Computed values

* rhombohedral NbHfC2(10-14) slab [R-3m]: r2SCAN (remark: on (10−14), O next to Hf, H to C and Hf) kinetic barrier to dissociation of surface-bound H2O with the r2SCAN meta-GGA 0.36 eV, E_TS(H2O dissociation, r²SCAN) -0.399 eV
* ZrTi2N [Cmmm], (100) surface: r2SCAN (remark: on (100), O next to Zr, H to Ti and Zr) kinetic barrier to dissociation of surface-bound H2O with the r2SCAN meta-GGA 0.18 eV, E_TS(H2O dissociation, r²SCAN) -0.722 eV
* tetragonal Ga5RhDy(112) slab [P4/mmm]: r2SCAN (remark: on (112), O next to Dy, H to Dy and Ga) kinetic barrier to dissociation of surface-bound H2O with the r2SCAN meta-GGA 0.78 eV, E_TS(H2O dissociation, r²SCAN) -0.095 eV
* orthorhombic FeMn5(010) slab [Cmmm]: r2SCAN (remark: on (010), nearest to Mn) kinetic barrier to dissociation of surface-bound H2O with the r2SCAN meta-GGA 0.39 eV, E_TS(H2O dissociation, r²SCAN) -0.027 eV
* TiSi2-type titanium digermanide(131) slab: r2SCAN (remark: on (131), O next to Ti, H to Ge and Ti) kinetic barrier to dissociation of surface-bound H2O with the r2SCAN meta-GGA 0.55 eV, E_TS(H2O dissociation, r²SCAN) -0.495 eV
* monoclinic Nb5C2(001) slab [C2/c]: r2SCAN (remark: on (001), O next to Nb, H to C and Nb) kinetic barrier to dissociation of surface-bound H2O with the r2SCAN meta-GGA 0.08 eV, E_TS(H2O dissociation, r²SCAN) -0.95 eV
* Mn2Ga3 [P4/m], (121) surface: r2SCAN (remark: on (121), next to Mn) kinetic barrier to dissociation of surface-bound H2O with the r2SCAN meta-GGA 1.05 eV, r2SCAN activation energy for H2O dissociation from the gas phase 0.61 eV, E_TS(H2O dissociation, r²SCAN) 0.612 eV
* HfPd2 [I4/mmm], (001) surface: r2SCAN (remark: on (001), O next to Hf, H to Hf and Pd) kinetic barrier to dissociation of surface-bound H2O with the r2SCAN meta-GGA 0.53 eV, r2SCAN activation energy for H2O dissociation from the gas phase 0.05 eV, r²SCAN co-adsorption energy of adjacent H2O fragments -1.53 eV, E_TS(H2O dissociation, r²SCAN) 0.052 eV